{"compound": "amorphous InGaZnO4 of low density (5.53 g/cm³)", "system": "O atom (bonded to 2 In and 1 Zn; 2.88 Å from the defect) at an O vacancy (charge +2; the missing O was bonded to 2 In and 1 Zn; nearest metals In at 2.2 Å, In at 2.4 Å, Zn at 2.6 Å, Zn at 3.7 Å and Zn at 3.7 Å)", "method": "HSE06 on r2SCAN geometries", "remark": "such values missed their lab check; a learned potential made the glass", "electric quadrupole coupling constant C_Q of the O-17 nucleus [MHz]": 4.75}